DFT results

Task: estimate the ωB97M-V/SMD//B3LYP-D4 result for the Si–O bond-breaking step in the wet etching of SiO$_2$ (modeled by the SiF$_3$-OSi(OH)$_3$ cluster) by aqueous HF with HCl (3 more waters included explicitly, 1 mol dm⁻³ etchant with its components already associated, proceeds associatively) (remark: this method missed its lab check).
Answer: Gibbs energy of the fourth transition state relative to the separated reactants (Si-O breaks, 25 °C) 20.0 kJ/mol and Gibbs energy of the product complex relative to the separated reactants (25 °C) 16.0 kJ/mol

Task: estimate the LC-ωPBE-D3(BJ)/SMD//B3LYP-D4 result for Si–N bond cleavage by H2O in the hydrogen-rich nitride or polysilazane cluster model SiH(NH$_2$)$_2$-NHSiH$_3$ in aqueous solution (associative mechanism, in pure water, 3 extra water molecules treated explicitly) (remark: this method missed its lab check).
Answer: Gibbs energy of the fourth transition state relative to the separated reactants (Si-N breaks, 25 °C) 12.0 kJ/mol and Gibbs energy of the product complex relative to the separated reactants (25 °C) -47.6 kJ/mol

Task: estimate the r²SCAN-D4/SMD//B3LYP-D4 result for aqueous Ge-O scission with F⁻ as the etching species (Ge(OH)F$_2$-OGe(OH)$_3$ cluster for GeO$_2$) (microsolvated by 3 extra waters, 1 mol/L etchant, associative route) (remark: this method missed its lab check).
Answer: Gibbs energy of the fourth transition state relative to the separated reactants (Ge-O breaks, 25 °C) -32.7 kJ/mol and Gibbs energy of the product complex relative to the separated reactants (25 °C) -50.4 kJ/mol

Task: estimate the ωB97M-V/C-PCM//B3LYP-D4 result for Si–N bond cleavage in the silicon nitride cluster model SiF$_3$-NHSiH$_3$ by HF with HCl in aqueous solution (3 more waters included explicitly, 1 mol dm⁻³ etchant with its components already associated, proceeds associatively) (remark: this method missed its lab check).
Answer: Gibbs energy of the fourth transition state relative to the separated reactants (Si-N breaks and H transfer, 25 °C) 26.9 kJ/mol and Gibbs energy of the product complex relative to the separated reactants (25 °C) -57.0 kJ/mol

Task: estimate the PBE0-D3(BJ)/SMD//B3LYP-D4 result for the aqueous reaction Si(NHSiH$_3$)$_2$(NH$_2$)-NHSiH$_3$ + HF$_2$⁻ (Si–N scission, SiN_x cluster model) (microsolvated by 3 extra waters, 1 mol/L etchant, associative route) (remark: this method missed its lab check).
Answer: Gibbs energy of the fourth transition state relative to the separated reactants (Si-N breaks, 25 °C) 23.2 kJ/mol and Gibbs energy of the product complex relative to the separated reactants (25 °C) -29.3 kJ/mol

Q: What does LC-ωPBE-D3(BJ)/SMD//B3LYP-D4 give for the aqueous cleavage of the Sn-O bond of Sn(CH3)(OH)2-OSn(OH)2CH3 (a cluster model of a tin-oxo resist) by oxalic acid (1 M etchant, 3 more waters treated explicitly, bond from the metal to the incoming group forms first) (remark: this method missed its lab check; includes the metal's uptake of water; the metal may hold too few waters; forms with a further bridge, which can be much lower, were left out)?
A: The Gibbs energy of the fourth transition state relative to the separated reactants (Sn-O breaks, 25 °C) is -32.4 kJ/mol and the Gibbs energy of the product complex relative to the separated reactants (25 °C) is -50.0 kJ/mol.

Q: What does ωB97M-V/C-PCM//B3LYP-D4 give for the aqueous reaction Si(NH$_2$)$_3$-NHSi(NH$_2$)$_3$ + HF$_2$⁻ (Si–N scission, SiN_x cluster model) (microsolvated by 3 extra waters, 1 mol/L etchant, associative route) (remark: this method missed its lab check)?
A: The Gibbs energy of the fourth transition state relative to the separated reactants (Si-N breaks, 25 °C) is 29.8 kJ/mol and the Gibbs energy of the product complex relative to the separated reactants (25 °C) is -38.9 kJ/mol.

Task: estimate the PBE0-D3(BJ)/SMD//B3LYP-D4 result for the cleavage of the Si-N bond in Si(OH)$_3$-NH$_2$ (a Si3N4 model cluster) by aqueous F⁻ (1 further explicit water, etchant at 1 mol/L, associative path) (remark: this method missed its lab check; with so few waters the separated reactants lie too high, so the etchant seems too reactive).
Answer: Gibbs energy of the fourth transition state relative to the separated reactants (Si-N breaks, 25 °C) 4.7 kJ/mol and Gibbs energy of the product complex relative to the separated reactants (25 °C) -44.5 kJ/mol

Q: What does PBE0-D3(BJ)/SMD//B3LYP-D4 give for aqueous Si-O scission with HF as the etching species (SiF$_3$-OSi(OSiH$_3$)$_3$ cluster for SiO$_2$) (microsolvated by 3 extra waters, 1 mol/L etchant, associative route) (remark: this method missed its lab check)?
A: The Gibbs energy of the fourth transition state relative to the separated reactants (Si-O breaks and H transfer, 25 °C) is 29.2 kJ/mol and the Gibbs energy of the product complex relative to the separated reactants (25 °C) is 11.3 kJ/mol.

Task: estimate the ωB97M-V/C-PCM//B3LYP-D4 result for the aqueous cleavage of the Si-O bond of Si(OSiH3)2(NH2)-OSiH3 (a cluster model of silicon oxynitride) by HF (3 further explicit waters, etchant at 1 mol/L, associative path) (remark: this method missed its lab check; the vibrations don't confirm a saddle).
Answer: Gibbs energy of the fourth transition state relative to the separated reactants (Si-O breaks, 25 °C) 8.9 kJ/mol

Q: What does PBE0-D3(BJ)/SMD//B3LYP-D4 give for the reaction in water in which H$_2$O$_2$, acting with the F⁻ anion, oxidizes the Ge–Si bond of Ge(SiH$_3$)(OH)$_2$-SiH$_3$ (a molecular model of SiGe) (3 more explicit waters, c(etchant) = 1 mol/L, etchant preassembled, oxidation in multiple steps) (remark: this method missed its lab check)?
A: The Gibbs energy of the fourth transition state relative to the separated reactants (Ge-O forms, O-O breaks and 2 H transfers, 25 °C) is 67.1 kJ/mol and the Gibbs energy of the product complex relative to the separated reactants (25 °C) is -435.7 kJ/mol.

Q: What does LC-ωPBE-D3(BJ)/SMD//B3LYP-D4 give for the aqueous cleavage of the Sn-O bond of Sn(OH)3-OSn(OH)3 (a cluster model of SnO2) by oxalic acid (1 M etchant, 3 more waters treated explicitly, bond from the metal to the incoming group forms first) (remark: this method missed its lab check; no saddle was found, so a constrained structure stands in for it; includes the metal's uptake of water; the metal may hold too few waters; forms with a further bridge, which can be much lower, were left out)?
A: The Gibbs energy of the fourth transition state relative to the separated reactants (Sn-O breaks, 25 °C) is -93.7 kJ/mol.

Task: estimate the ωB97M-V/C-PCM//B3LYP-D4 result for Ge–N bond cleavage in Ge(OH)$_3$-NHGe(OH)$_3$ (a cluster model of the oxidized germanium nitride surface) by F⁻ in aqueous solution (microsolvated by 3 extra waters, 1 mol/L etchant, associative route) (remark: this method missed its lab check).
Answer: Gibbs energy of the fourth transition state relative to the separated reactants (Ge-N breaks, 25 °C) 21.6 kJ/mol and Gibbs energy of the product complex relative to the separated reactants (25 °C) -25.3 kJ/mol

Q: What does ωB97M-V/C-PCM//B3LYP-D4 give for the aqueous-phase hydrolysis of the Si-O linkage by H$_3$O⁺ in the SiF$_3$-OSi(OH)$_2$F cluster representing SiO$_2$ (microsolvated by 3 extra waters, 1 mol/L etchant, associative route) (remark: this method missed its lab check; probably too high, as the hydronium must stay beside the bond)?
A: The Gibbs energy of the fourth transition state relative to the separated reactants (Si-O breaks, 25 °C) is 73.8 kJ/mol and the Gibbs energy of the product complex relative to the separated reactants (25 °C) is 62.8 kJ/mol.

Q: What does r²SCAN-D4/SMD//B3LYP-D4 give for the aqueous cleavage of the In-O bond of In(OH)2(H2O)-OIn(OH)2(H2O) (a cluster model of In2O3) by H3PO4 (3 further explicit waters, etchant at 1 mol/L, a path on which the metal first binds the new group) (remark: this method missed its lab check; includes the metal's uptake of water; the metal may hold too few waters; forms with a further bridge, which can be much lower, were left out)?
A: The Gibbs energy of the fourth transition state relative to the separated reactants (In-O breaks, 25 °C) is -84.1 kJ/mol and the Gibbs energy of the product complex relative to the separated reactants (25 °C) is -86.9 kJ/mol.

Q: What does LC-ωPBE-D3(BJ)/SMD//B3LYP-D4 give for the aqueous cleavage of the Si-N bond of Si(NHSiH3)2(OH)-NHSiH3 (a cluster model of silicon nitride) by water (helped by NH3) (3 further explicit waters, etchant at 1 mol/L, associative path) (remark: this method missed its lab check; in ωB97M-V/SMD it lies below a neighboring minimum, so is no barrier from that side)?
A: The Gibbs energy of the fourth transition state relative to the separated reactants (Si-N breaks, 25 °C) is 40.4 kJ/mol.

Task: estimate the LC-ωPBE-D3(BJ)/SMD//B3LYP-D4 result for the reaction of OH⁻ with the SiGe oxide model cluster SiF$_3$-OGe(OH)$_3$ in water that breaks the Si–O bond (microsolvated by 3 extra waters, 1 mol/L etchant, associative route) (remark: this method missed its lab check; the vibrations don't confirm a saddle).
Answer: Gibbs energy of the fourth transition state relative to the separated reactants (Si-O breaks, 25 °C) -21.1 kJ/mol

Q: What does ωB97M-V/C-PCM//B3LYP-D4 give for Si-N bond breaking by H2O (H$_3$PO$_4$-assisted, aqueous, Si3N4 cluster model Si(NHSiH$_3$)$_2$F-NHSiH$_3$) (microsolvated by 3 extra waters, 1 mol/L etchant, associative route) (remark: this method missed its lab check)?
A: The Gibbs energy of the fourth transition state relative to the separated reactants (Si-O forms, 25 °C) is 45.5 kJ/mol, the Gibbs energy of the fourth intermediate relative to the separated reactants (adduct, 25 °C) is 22.2 kJ/mol, the Gibbs energy of the fifth transition state relative to the separated reactants (H transfer, 25 °C) is 22.5 kJ/mol, the Gibbs energy of the fifth intermediate relative to the separated reactants (adduct, 25 °C) is 2.0 kJ/mol, the Gibbs energy of the sixth transition state relative to the separated reactants (Si-O breaks and H transfer, 25 °C) is 54.2 kJ/mol and the Gibbs energy of the sixth intermediate relative to the separated reactants (adduct, 25 °C) is 28.6 kJ/mol.

Task: estimate the PBE0-D3(BJ)/SMD//B3LYP-D4 result for GeF$_3$-H oxidation at the Ge-H bond (oxidant: HO$_2$⁻, solvent: water) (reactants plus 3 explicit H2O, etchant conc. 1 M, multistep oxidative route) (remark: this method missed its lab check).
Answer: Gibbs energy of the fourth transition state relative to the separated reactants (2 H transfers, 25 °C) -10.1 kJ/mol, Gibbs energy of the fourth intermediate relative to the separated reactants (adduct, 25 °C) -14.1 kJ/mol, Gibbs energy of the fifth transition state relative to the separated reactants (H-O forms, Ge-H breaks and O-O breaks, 25 °C) 29.1 kJ/mol and Gibbs energy of the product complex relative to the separated reactants (25 °C) -450.6 kJ/mol

Task: estimate the LC-ωPBE-D3(BJ)/SMD//B3LYP-D4 result for aqueous Si-N scission with HF as the etching species (Si(NH$_2$)$_3$-N(CH$_3$)SiH$_3$ cluster for SiCN) (microsolvated by 3 extra waters, 1 mol/L etchant, associative route) (remark: this method missed its lab check).
Answer: Gibbs energy of the fourth transition state relative to the separated reactants (Si-N breaks, 25 °C) -5.3 kJ/mol and Gibbs energy of the product complex relative to the separated reactants (25 °C) -85.0 kJ/mol

Task: estimate the PBE0-D3(BJ)/SMD//B3LYP-D4 result for rupture of the Si–O bond of Si(OSiH$_3$)$_2$F-OSiH$_3$ (a molecular model of SiO$_2$) by H$_2$PO$_4$⁻-assisted water attack in aqueous medium (microsolvated by 3 extra waters, 1 mol/L etchant, associative route) (remark: this method missed its lab check).
Answer: Gibbs energy of the fourth transition state relative to the separated reactants (Si-O breaks, 25 °C) 55.8 kJ/mol and Gibbs energy of the product complex relative to the separated reactants (25 °C) 25.5 kJ/mol

Task: estimate the ωB97M-V/C-PCM//B3LYP-D4 result for the aqueous cleavage of the Si-O bond of SiF3-OSi(NH2)3 (a cluster model of silicon oxynitride) by F⁻ (3 further explicit waters, etchant at 1 mol/L, associative path) (remark: this method missed its lab check).
Answer: Gibbs energy of the fourth transition state relative to the separated reactants (Si-O breaks, 25 °C) 22.1 kJ/mol and Gibbs energy of the product complex relative to the separated reactants (25 °C) -15.9 kJ/mol

Task: estimate the PBE0-D3(BJ)/SMD//B3LYP-D4 result for aqueous-phase Si–N bond cleavage by H2O, assisted by H$_3$PO$_4$, at the Si(OH)$_2$-NH linkage of the ring Si(OH)$_2$NH(SiH$_2$NH)$_2$ (cluster model of silicon nitride) (microsolvated by 3 extra waters, 1 mol/L etchant, associative route) (remark: this method missed its lab check).
Answer: Gibbs energy of the fourth transition state relative to the separated reactants (Si-N breaks, 25 °C) 33.6 kJ/mol and Gibbs energy of the product complex relative to the separated reactants (25 °C) -32.0 kJ/mol

Task: estimate the ωB97M-V/SMD//B3LYP-D4 result for the reaction Si(SiH$_3$)F$_2$-SiH$_3$ + HF$_2$⁻ (Si-Si cleavage, aqueous, Si cluster model) (microsolvated by 3 extra waters, 1 mol/L etchant, associative route) (remark: this method missed its lab check; in ωB97M-V/SMD it lies below a neighboring minimum, so is no barrier from that side).
Answer: Gibbs energy of the fourth transition state relative to the separated reactants (2 H transfers, 25 °C) 18.8 kJ/mol